Simulation summary

The (11-20) surface of Ti2Ir3Sn2 (space group R3m) (8.8 Å film) was studied in BEEF-vdW, where its vacuum work function equals 4.44 eV.
a (11-20)-oriented trigonal CaIn<sub>2</sub>Ge<sub>2</sub> surface (space group P-3m1) (8.9 Å thick film) was studied in r²SCAN (remark: doubtful), where its vacuum work function equals 3.88 eV.
A thin (10-10)-oriented layer of AuPd<sub>2</sub>InSn<sub>2</sub> (about 12 Å thick, orientation given in the ordered crystal's axes, with copper in place of the outermost tin) was studied in r²SCAN, where its vacuum work function equals 4.49 eV.
Within BEEF-vdW, a (100)-oriented orthorhombic HfW<sub>2</sub>TiO<sub>8</sub> surface (space group Imm2) (10.1 Å thick film) is found to have a vacuum work function of 4.41 eV.
Within optB86b-vdW, the (101) surface of PdNi2Al3 (space group P4/mmm) (8.3 Å film) is found to have a vacuum work function of 4.64 eV.
Within LDA, Ge replacing As (GeAs) in a sheet of AsP (with 25% germanium) is found to have a vacuum work function of 5.16 eV.
Within PBEsol, a (11-20)-oriented hexagonal HfAuAl surface (space group P6<sub>3</sub>/mmc) (8.9 Å thick film) is found to have a vacuum work function of 4.59 eV.
a (100)-oriented tetragonal La<sub>3</sub>GeN surface (space group P4/mbm) (3.5 Å thick film) was studied in r²SCAN, where its vacuum work function equals 2.55 eV.
Within r²SCAN, neutral Se on the Ga site (SeGa) in a sheet of Ni<sub>5</sub>GaSe<sub>2</sub> (supercell of 32 atoms) is found to have a vacuum work function of 4.71 eV.
Within HSE06, a (110)-oriented tetragonal Ti<sub>3</sub>RuZn<sub>2</sub> surface (space group P4/mmm) (10.9 Å thick film) is found to have a vacuum work function of 4.56 eV.
a (001)-oriented cubic CeO surface (space group Fm-3m) (7.4 Å thick film) was studied in GAM, where its vacuum work function equals 2.56 eV.
a (0001)-oriented rhombohedral Nb<sub>2</sub>W<sub>5</sub> surface (space group R-3m) (6.4 Å thick film) was studied in optB88-vdW, where its vacuum work function equals 4.44 eV.
a (100)-oriented tetragonal IrCoNi<sub>2</sub>Al<sub>4</sub> surface (space group I4mm) (8.0 Å thick film) was studied in r²SCAN, where its vacuum work function equals 4.97 eV.
A thin (110)-oriented layer of Au<sub>2</sub>Al (≈8 Å thick, Al → Mg substitution at the outermost Al sites) was studied in PBEsol (remark: doubtful), where its vacuum work function equals 4.28 eV.
Within TM, a (11-20)-oriented rhombohedral NaZrS<sub>2</sub> surface (space group R-3m) (5.4 Å thick film) is found to have a vacuum work function of 3.50 eV.
Within vdW-DF-cx, a thin (110)-oriented layer of MgZrNi<sub>2</sub> (≈9 Å thick, Mg → Zn substitution at the outermost Mg sites) is found to have a vacuum work function of 3.71 eV.
Within PBEsol, a thin (110)-oriented layer of MgZr<sub>2</sub>Pt (≈12 Å thick, Mg → In substitution at the outermost Mg sites) is found to have a vacuum work function of 4.01 eV.
Within r²SCAN, a (10-10)-oriented hexagonal Ca<sub>2</sub>Pd<sub>6</sub>Sb<sub>3</sub> surface (space group P-62m) (6.6 Å thick film) is found to have a vacuum work function of 3.87 eV.
Within PBEsol, a (110)-oriented tetragonal Ru<sub>3</sub>RhAl<sub>4</sub> surface (space group P4/mmm) (10.5 Å thick film) is found to have a vacuum work function of 4.82 eV.
Within r²SCAN, a (010)-oriented monoclinic PdNi<sub>2</sub>Ge<sub>2</sub> surface (space group Pm) (5.5 Å thick film) is found to have a vacuum work function of 4.77 eV.
a (100)-oriented tetragonal Hf<sub>8</sub>Al surface (space group I4/mmm) (9.4 Å thick film) was studied in PBEsol, where its vacuum work function equals 3.52 eV.
Within HSE06, the (100) surface of CaPd2Zn2 (space group I4/mmm) (6.1 Å film) is found to have a vacuum work function of 3.78 eV.
Within LDA, a (110)-oriented L10 CoNi surface (6.9 Å thick film) is found to have a vacuum work function of 5.12 eV.
a (10-10)-oriented trigonal Ca<sub>2</sub>MgAg<sub>3</sub> surface (space group P-3m1) (13.0 Å thick film) was studied in HSE06, where its vacuum work function equals 3.24 eV.